NiSi2 (No. 225), (111) surface, 9.3 Å thick by DFT (PBE) → density of electronic states g(E) within roughly 0.2 eV on either side of the Fermi level 0.316 states/eV per atom
Mo (No. 229) by r²SCAN+rVV10 → density of electronic states g(E) within roughly 0.2 eV on either side of the Fermi level 0.563 states/eV per atom, Fermi velocity averaged over the Fermi surface 8.360 10⁵ m/s
Ta2ZrC3 (No. 164), (10-10) surface, 8.4 Å thick by WC → density of electronic states g(E) within roughly 0.2 eV on either side of the Fermi level 0.330 states/eV per atom
HfTi4N5 (I4/m), (001) surface, 8.7 Å film by DFT (PBEsol) → density of electronic states g(E) within roughly 0.2 eV on either side of the Fermi level 0.448 states/eV per atom
SnCuAg, (001) slab, approximately 13 Å thick, with Pd on the outermost Sn sites by DFT (PBE) (remark: doubtful) → density of electronic states g(E) within roughly 0.2 eV on either side of the Fermi level 0.275 states/eV per atom
AgAl (P-6m2) by MS2 → density of electronic states g(E) within roughly 0.2 eV on either side of the Fermi level 0.232 states/eV per atom, Fermi velocity averaged over the Fermi surface 10.14 10⁵ m/s
anti-CdI2-type Ti2O (No. 164), (10-10) surface, 12.9 Å thick by DFT (PBE) → density of electronic states g(E) within roughly 0.2 eV on either side of the Fermi level 1.046 states/eV per atom
In2AuNi2 (No. 156), (11-20) surface, 6.4 Å thick by r2SCAN meta-GGA → density of electronic states g(E) within roughly 0.2 eV on either side of the Fermi level 0.569 states/eV per atom
TiHf2Se6 (No. 148) by PW91 (remark: doubtful) → density of electronic states g(E) within roughly 0.2 eV on either side of the Fermi level 0.140 states/eV per atom
Cr2BaAs2 (No. 139), (101) surface, 3.8 Å thick by DFT-LDA (remark: not the ground state) → density of electronic states g(E) within roughly 0.2 eV on either side of the Fermi level 0.519 states/eV per atom, spin polarization P close to the Fermi level -0.98 %, max. atomic spin moment m_s 3.705 μB
SnSi2 (Imma) by DFT (PBE) (remark: doubtful) → density of electronic states g(E) within roughly 0.2 eV on either side of the Fermi level 0.127 states/eV per atom
Rh, (11-20) film, about 8 Å thick, with Pd for the outermost Rh by DFT (PBEsol) → density of electronic states g(E) within roughly 0.2 eV on either side of the Fermi level 1.930 states/eV per atom